DFT (r2SCAN) run on Pd6ZnAl3 in P21/m finished: palladium 4d occupation number per atom = 9.4, centre of gravity of the occupied Pd 4d states with respect to the Fermi energy = -3.50 eV, zinc 3d occupation number per atom = 10, centre of gravity of the occupied Zn 3d states with respect to the Fermi energy = -7.52 eV, aluminum 3p occupation number per atom = 2.1, centre of gravity of the occupied Al 3p states with respect to the Fermi energy = -4.15 eV
r2SCAN+rVV10 run on C14H12O6S3 in C2/c finished: carbon 2p occupation number per atom = 2.6, mean energy of the filled carbon 2p states measured from the valence band edge = -5.26 eV, hydrogen 1s occupation number per atom = 0.7, mean energy of the filled hydrogen 1s states measured from the valence band edge = -5.39 eV, oxygen 2p occupation number per atom = 4.5, mean energy of the filled oxygen 2p states measured from the valence band edge = -4.08 eV
r2SCAN+rVV10 run on NH4Li(NH3)4PNH2S3·NH3 in P-1 finished: phosphorus 3p occupation number per atom = 1.7, mean energy of the filled phosphorus 3p states measured from the valence band edge = -4.68 eV, nitrogen 2p occupation number per atom = 4.3, mean energy of the filled nitrogen 2p states measured from the valence band edge = -5.45 eV, hydrogen 1s occupation number per atom = 0.5, mean energy of the filled hydrogen 1s states measured from the valence band edge = -7.06 eV
DFT (r2SCAN) run on Gd2SCl4 in C2/c finished: gadolinium 5d occupation number per atom = 1.6, gadolinium 4f occupation number per atom = 7.1, mean energy of the filled gadolinium 4f states measured from the valence band edge = -4.05 eV, sulfur 3p occupation number per atom = 4.7, mean energy of the filled sulfur 3p states measured from the valence band edge = -0.95 eV, chlorine 3p occupation number per atom = 5.4
DFT (r2SCAN) run on Zn2Pd2MgBa in P-3m1 finished: barium 5p occupation number per atom = 6.0, centre of gravity of the occupied Ba 5p states with respect to the Fermi energy = -13.75 eV, palladium 4d occupation number per atom = 9.7, centre of gravity of the occupied Pd 4d states with respect to the Fermi energy = -2.97 eV, zinc 3d occupation number per atom = 10, centre of gravity of the occupied Zn 3d states with respect to the Fermi energy = -7.28 eV
DFT (r2SCAN) run on Al2NiLa6 in P-62m finished: aluminum 3p occupation number per atom = 2.0, centre of gravity of the occupied Al 3p states with respect to the Fermi energy = -1.25 eV
DFT (r2SCAN) run on SnPd15Fe4 in P4/mmm finished: tin 5p occupation number per atom = 2.4, centre of gravity of the occupied Sn 5p states with respect to the Fermi energy = -4.31 eV
DFT (r2SCAN) run on Mg8Ni4B in Fd-3m finished: nickel 3d occupation number per atom = 9.1, centre of gravity of the occupied Ni 3d states with respect to the Fermi energy = -1.84 eV, boron 2p occupation number per atom = 3.1, centre of gravity of the occupied B 2p states with respect to the Fermi energy = -4.05 eV
r2SCAN+rVV10 run on BaTe2F10 in C2/c finished: fluorine 2p occupation number per atom = 5.6, mean energy of the filled fluorine 2p states measured from the valence band edge = -3.02 eV
DFT (r2SCAN) run on BiRbCsF6 in P-31c finished: cesium 5p occupation number per atom = 6.0, mean energy of the filled cesium 5p states measured from the valence band edge = -6.39 eV, rubidium 4p occupation number per atom = 6.0, mean energy of the filled rubidium 4p states measured from the valence band edge = -8.90 eV, bismuth 6s occupation number per atom = 1.5, mean energy of the filled bismuth 6s states measured from the valence band edge = -8.13 eV
DFT (r2SCAN) run on SnTiPt2 in Cmcm finished: platinum 5d occupation number per atom = 9.0, centre of gravity of the occupied Pt 5d states with respect to the Fermi energy = -3.94 eV, titanium 3d occupation number per atom = 2.7, centre of gravity of the occupied Ti 3d states with respect to the Fermi energy = -2.74 eV, tin 5s occupation number per atom = 1.5, centre of gravity of the occupied Sn 5s states with respect to the Fermi energy = -7.82 eV
DFT (r2SCAN) run on CuBaLiF6 in P312 finished: barium 5p occupation number per atom = 5.9, mean energy of the filled barium 5p states measured from the valence band edge = -8.82 eV, copper 3d occupation number per atom = 8.7, mean energy of the filled copper 3d states measured from the valence band edge = -3.05 eV, fluorine 2p occupation number per atom = 5.7, mean energy of the filled fluorine 2p states measured from the valence band edge = -1.78 eV
r2SCAN+U run on NiZnAs2O7 in P21/c finished: arsenic 4p occupation number per atom = 1.2, mean energy of the filled arsenic 4p states measured from the valence band edge = -5.24 eV, oxygen 2p occupation number per atom = 5.1, mean energy of the filled oxygen 2p states measured from the valence band edge = -2.94 eV
DFT (r2SCAN) run on RbTl(CO3)2 in C2/c finished: rubidium 4p occupation number per atom = 6.0, mean energy of the filled rubidium 4p states measured from the valence band edge = -8.56 eV, thallium 6s occupation number per atom = 0.8, mean energy of the filled thallium 6s states measured from the valence band edge = -6.36 eV, thallium 6p occupation number per atom = 0.8, mean energy of the filled thallium 6p states measured from the valence band edge = -5.41 eV
DFT (r2SCAN) run on In3RuLa3Ge2 in P-62m finished: lanthanum 5d occupation number per atom = 2.1, centre of gravity of the occupied La 5d states with respect to the Fermi energy = -2.22 eV, lanthanum 4f occupation number per atom = 0.2, centre of gravity of the occupied La 4f states with respect to the Fermi energy = -1.55 eV, ruthenium 4d occupation number per atom = 7.4, centre of gravity of the occupied Ru 4d states with respect to the Fermi energy = -1.65 eV
DFT (r2SCAN) run on Pt9RuMn2 in P4/mmm finished: manganese 3d occupation number per atom = 5.5, centre of gravity of the occupied Mn 3d states with respect to the Fermi energy = -2.88 eV, ruthenium 4d occupation number per atom = 7.0, centre of gravity of the occupied Ru 4d states with respect to the Fermi energy = -3.22 eV, platinum 5d occupation number per atom = 9.0, centre of gravity of the occupied Pt 5d states with respect to the Fermi energy = -3.51 eV